r2SCAN+D3(BJ) predicts that an ultrathin sheet of InGaS2 (P-3m1) (2-layer-thick film) has a cleaving energy of 0.28 J m-2.

revPBE+SOC predicts that TaMoW2CN3 (P3m1) (remark: doubtful: it includes the strain energy of another functional's geometry) has an E_mix (ref. TaMo3CN3 and TaW3CN3, both P3m1) of -36.53 meV/atom.

DFT-r2SCAN gives the neutral Rh vacancy in B20 rhodium silicide (calculated in a cell of 32 atoms) a computed E_LUMO − E_HOMO of 0.000 eV.

DFT-PBEsol predicts that the (010) YSc2AlN4 surface (Cm) (film 6.3 angstroms in thickness) has a computed band-gap energy of 1.61 eV.

DFT-PBEsol gives neutral Nb on the vanadium site in Nb2VSi6 (C222) (calculated in a cell of 36 atoms) a D(E) averaged from about 0.4 eV below to about 0.4 eV above EF of 0.358 states/eV per atom.

PBE+D3(BJ) gives a neutral native Nb interstitial in NbS2Cl2 (C2/m) (calculated in a cell of 30 atoms) a largest displacement of a host atom of 0.490 Å.

DFT-PBE predicts that the (110) surface of Pb2SSe (P4/mmm) (9.0 Å film) has an electron affinity of 3.46 eV.

DFT (LDA) gives the (0001) surface of La2O3 (P-3m1) (5.9 Å film) an electron affinity of 1.94 eV. Experiment gives La2O3 (P-3m1) an electron affinity of 1.9 eV.